First-principles data

ScAl2 (P6/mmm) / GGA-PBEsol / ΔHf: -0.47 eV atom⁻¹; vs experiment: ScAl2 (Fd-3m): formation enthalpy -141.6 kJ/mol (reaction calorimetry)
Y2HfScZn12 (P-6m2) / GGA-PBEsol / ΔHf: -0.28 eV atom⁻¹
LaMnAl6 (P4/mmm), spin-polarized, FM / GGA-PBEsol / ΔHf: -0.21 eV atom⁻¹
Co6InO8 (Fm-3m) / GGA-PBEsol / ΔHf: -0.96 eV atom⁻¹
Na3CrO4 (I-42m) / r²SCAN / ΔHf: -1.97 eV atom⁻¹
HfZrMoTe6 (P3m1) / rev-vdW-DF2 / ΔHf: -0.57 eV atom⁻¹
MoC (molybdenum monocarbide) (P6_3/mmc) / HSE / ΔHf: 0.02 eV atom⁻¹; vs experiment: MoC (phase not stated): formation enthalpy -2 kcal/mol (298 K)
YPtP (P-6m2) / RPA@r2SCAN / ΔHf: -1.44 eV atom⁻¹
Hf4C3O (R-3m) / HSE / ΔHf: -1.45 eV atom⁻¹
Ni2CuPb (Pmmn) / r²SCAN / ΔHf: 0.16 eV atom⁻¹
Sc5P4Sb (R-3m) / r²SCAN / ΔHf: -1.57 eV atom⁻¹
Sc2Rh4GaAl (P4/mmm) / HSE / ΔHf: -1.30 eV atom⁻¹